Calculated properties

Calculations on the (101) surface of La2Cu2In [P4/mbm] (3.5 Å film) with PBE yield a work function φ of 2.94 eV.

Calculations on the (010) surface of Ni2Ge [Pnma] (5.7 Å film) with PBEsol yield a work function φ of 4.86 eV.

Calculations on a sheet of CuSnO2 [P4mm] (3 layers) with LDA (remark: doubtful) yield a work function φ of 4.93 eV.

With r2SCAN, we obtain for La_Sr in a sheet of CuSr2O2I2 (25% La doping) a work function φ of 4.57 eV.

Calculations on L12 Cu3Pt(111) surface (10.8 Å slab) with WC yield a work function φ of 5.03 eV.

With PBEsol, we obtain for a (110) film of GaP (about 10 Å thick, with Sb for the outermost P) a work function φ of 4.07 eV.

Calculations on an ultrathin sheet of monoclinic SnSTe [Pm] (1L) with PBE+D3(BJ) (remark: doubtful) yield a work function φ of 5.52 eV.

Calculations on hexagonal Al6ThLu(11-20) surface [P-6m2] (12.6 Å slab) with r²SCAN+D3(BJ)-ATM yield a work function φ of 3.83 eV.

With PW91, we obtain for ThSi2-type BaGe2(110) surface [I4_1/amd] (10.0 Å slab) a work function φ of 3.22 eV.

With PBE, we obtain for the (110) surface of TiNbGe4 [F222] (4.4 Å film) a work function φ of 4.13 eV.

With LDA, we obtain for a sheet of FeCoSeTe [Pmm2] (1 layer) (remark: doubtful) a work function φ of 3.88 eV.

With LDA, we obtain for the (001) surface of C49 TiSi2 [Cmcm] (3.5 Å film) a work function φ of 4.54 eV. In experiments on TiSi2 (Fddd), the work function is 3.95 eV.